Computed values

| crystal | symmetry | case | theory | remark | result |
|---|---|---|---|---|---|
| clean amorphous InGaZnO4 surface | - | surface Zn atom (bonded to 3 O, and to O of the adsorbate; 1.6 Å below the adsorbate-free surface's top heavy atom) beside intact adsorbed H2O, adsorbed at an areal density of 0.86/nm² | r2SCAN ΔSCF on r2SCAN+rVV10 geometries | its lab check passed, but had no case like this; one small patch, and a learned potential made the glass; at best metastable, as a reacted form is lower | ΔBE(Zn 2p3/2) vs. the substrate peak 0.43 eV; ΔBE_initial(Zn 2p3/2) vs. substrate peak 0.12 eV; Zn 2p3/2 final-state shift vs. the substrate line 0.31 eV |
| 180° domain wall on the (010) plane of Pca2_1 HfO2 | - | -1.5% a-axis and 0% b-axis strain transverse to the polar axis, tetragonal pattern maintained, polar layers in registry | HSE06 on r2SCAN+rVV10 geometries | not checked against measurements | domain wall formation energy per unit area 395.3 mJ/m²; coherent domain-wall motion barrier per step, with O kept in its cation tetrahedron 48.9 mJ/m² |
| non-crystalline In–Ga–Zn oxide with [In]:[Ga]:[Zn] = 5:1:6 | - | O atom (bonded to 1 In, 1 Ga and 1 Zn; 3.05 Å from the defect) at an O vacancy holding one H (charge +1; as H on metal; the missing O was bonded to 2 In and 2 Zn; nearest metals Zn at 1.9 Å, In at 2.0 Å, In at 2.2 Å, Zn at 2.4 Å and Zn at 3.0 Å) | r2SCAN | such values missed their lab check; a learned potential made the glass; the sign means little, as η is near 1 | NQCC C_Q for ¹⁷O 3.69 MHz; electric field gradient asymmetry parameter 0.99 |
| amorphous Si2N2O functionalized with NH2 at 1.7/nm², OH at 3.4/nm² and NH at 3.4/nm² | - | SiCl4 adsorbed, lateral cell area: 1.18 nm² | transition-state theory on r2SCAN+rVV10 | not checked against measurements; one patch of a glass that a learned potential made; the slab has a lower form | activation energy of non-dissociative desorption at 250 °C (Arrhenius) 0.33 eV; log10(ν_des / s⁻¹) for desorption of the intact molecule at 250 °C 15.6; log10 of the rate coefficient for molecular desorption in s⁻¹ at 150 °C 11.7; log10 of the rate coefficient for molecular desorption in s⁻¹ at 250 °C 12.4; log10 of the rate coefficient for molecular desorption in s⁻¹ at 350 °C 12.9 |
| CH2NH adsorbed on CsCl-type RuSi(110) with Ru/Si termination | - | - | rev-vdW-DF2 | - | nearest-neighbour C_ads–Ru_surf distance 2.16 Å; nearest-neighbour N_ads–Si_surf distance 1.83 Å; nearest-neighbour N_ads–Ru_surf distance 2.22 Å; C–H bond length in the adsorbate 1.10 Å; C–N bond length in the adsorbate 1.47 Å; N–H bond length in the adsorbate 1.03 Å |
| CH2N(ads) → CH2(ads) + N(ads) on Al-terminated Al3Ti(110) | - | - | RPBE//rev-vdW-DF2 | not checked against measurements | energy change of the surface reaction, each species adsorbed on its own -0.16 eV |
| H* + RuO(OH)* → H2O* + RuO* on Al-terminated RuAl(100) | - | - | RPBE//rev-vdW-DF2 | a lower path, on which other bonds change too, may exist; only an estimate, as no saddle converged | ETS − EIS, with the reactants adsorbed separately as the initial state 1.30 eV |
| bare Ru(0001) | - | band of the symmetric Ru-N stretch of NH2 bonded to two Ru (mixed with the skeletal bend at Ru bonded to N and 9 Ru; one mode per cell) at the reacting site after the step NH3 → NH2* + H* (NH3 dissociates at a bond to H), 1.0 nm² cell | rev-vdW-DF2 | the product may have lower forms | mean length of the bonds involved in the stretch 2.106 Å |
| single Ge dopant replacing a host atom 2.5 Å under the Cu(110) surface | - | - | rev-vdW-DF2 | this method missed its lab check on pure metals | E_f(Ge_Cu) with respect to solid Ge and Cu 0.09 eV; E_segr from a like site at 3.7 Å depth to this site (negative if exothermic) 0.03 eV |
| 3R-MoS2 | R3m | interstitial Zn | r2SCAN+rVV10 with HSE06 band edges | a further charge may be stable; a lower state may be missing | maximum stable charge state, q_max 2 e; lowest stable net charge 0.00 e |
| amorphous Si3N4, surface groups: 4.3 NH2/nm² + 4.3 NH/nm² | - | reaction N-H* + Mo(NMe2)4 → N-Mo(NMe2)3* + HNMe2 (Mo(NMe2)4 = tetrakis(dimethylamido)molybdenum) at a full inhibitor layer of acetic acid (bound by AcOH + NH2* → C2H3O2* + NH3; 4.3 per nm²), less one molecule per cell,, 10 Pa gas pressure, 1.16 nm² cell | transition-state theory on rev-vdW-DF2//r2SCAN+rVV10 | not checked against measurements; its edge-sharing tetrahedra may be unusually reactive; its electronic state is in doubt; one patch of a glass that a learned potential made; the slab has a lower form; with estimated vibrations | log10 of the reverse rate constant in s⁻¹ at 250 °C 2.7 |
| non-crystalline SiO2 carrying 4.1 OH per nm² of surface | - | C atom (in a molecule with no bond to the surface; bonded to H and 2 N; C-N 1.33 Å) of intact adsorbed 1,2,4-triazole, adsorbed at an areal density of 0.69/nm² | PBEsol ΔSCF on r2SCAN+rVV10 geometries | its lab check passed, but had no case like this; one small patch, and a learned potential made the glass; the surface is metastable, as it has a lower form | C 1s XPS binding energy referred to the vacuum level of the surface before adsorption and calibrated to a single measured peak 292.83 eV |
| CHNH2(ads) → CHNH(ads) + H(ads) on CoAl(110) with mixed Al/Co termination | - | - | harmonic transition-state theory on optB88-vdW//rev-vdW-DF2 | the same calculation in rev-vdW-DF2 missed its lab check on barriers | decadic logarithm of the forward rate coefficient in s⁻¹ at 200 °C 6.3; decadic logarithm of the forward rate coefficient in s⁻¹ at 300 °C 7.5; decadic logarithm of the forward rate coefficient in s⁻¹ at 400 °C 8.4; log10 kb (s⁻¹ per site, unit coverages) at 300 °C -2.6 |
| Zn2SiO4 in non-crystalline form | - | reaction Si-O + HF → Si-F + H-O of one molecule with one Si-O bond, for cleavage of an individual 1.64 Å Si–O bond chosen for a low-lying transition state, target Si bearing 4 O, departing O shared by 1 Si and 2 Zn at 108° and 125° to that bond | r2SCAN+rVV10 | barely checked against measurements; a learned potential made the glass; other bonds change too; probably about 0.2 eV too low, to judge by coupled cluster on molecules; the search is unsure in glasses with a metal; includes a lasting rearrangement of the glass; a higher saddle may lie on the way | relative TS energy ΔETS (w.r.t. the gas-phase reactant and guest-free glass) -0.41 eV |
| non-crystalline In–Ga–Zn oxide with [In]:[Ga]:[Zn] = 1:4:1 | - | O atom (of a hydroxyl; neighbours Ga at 1.92 Å (which has 5 O), Ga at 2.02 Å (4 O); H at 0.969 Å; 0.97 Å from the defect) at interstitial H (charge -1; as a hydroxyl; nearest metals Ga at 2.4 Å, Ga at 2.5 Å, Ga at 2.9 Å, In at 3.1 Å and Ga at 3.3 Å) | r2SCAN | not checked against measurements; a learned potential made the glass; metals trap two of the electrons, and in HSE06 such forms are almost never as stable as charge +1; without the cell's charged background, about 0.2 eV higher per unit of positive charge; with the core hole its sign may differ | O 1s binding energy shift in the initial-state approximation, relative to the O mean in the pristine film -0.05 eV; O 1s binding energy shift in the initial-state approximation, relative to the same atom without the defect 0.18 eV |
| bare (100) face of TiN | - | inhibitor layer of N,N-dimethylaniline (bound by PhNMe2 → C8H10N* + ½ H2), lateral cell area: 1.78 nm² | RPBE//r2SCAN+rVV10 | r2SCAN+rVV10 missed its lab check on layers' densities and losses; its electronic state is in doubt | coverage at saturation, defined by site exhaustion or by further molecules gaining over 0.5 eV less than the first 2.2 molecules per nm² |